When rhombohedral Sr2BN2I (R-3m) is calculated with PBEsol (remark: doubtful), the direction-averaged hole mass mh (harmonic mean) is 3.030 m₀.

We ran HSE06@PBE on tetragonal barium dioxide ((110) biaxial strain, ε = -1%) and found that its calculated electronic band gap is 3.94 eV.

When W2MoN3 (P3m1) is calculated with r2SCAN+D3(BJ)+SOC, the N(E) within ~0.4 eV of EF is 0.651 states/eV per atom.

When trigonal InAl2BP4 (P3m1) (+1.5% [0001] uniaxial strain) is calculated with optB88-vdW (remark: doubtful: the gap is so narrow that the bands may be crossed or inverted), the calculated electronic band gap is 0.10 eV.

When tetragonal YSc2AlN4 (I4/mmm) is calculated with LAK, the calculated electronic band gap is 0.97 eV.

We ran PBEsol on orthorhombic Co4GeSi (Pmc21) and found that its E_f is -0.38 eV/atom.

When La2ScAlO6 (R-3) is calculated with SevenNet-l3i5 (machine-learned potential), the E_f is -3.40 eV/atom.

When trigonal MnTaP2 (P-3m1) is calculated with MACE-MPA-0 (machine-learned potential), the elastic modulus C44 is 159.2 GPa, the polycrystalline Poisson's ratio ν (Hill average) is 0.273, the aggregate compressional wave velocity VP is 5.531 km/s, the polycrystalline transverse sound velocity is 3.093 km/s and the θD^el is 425.1 K.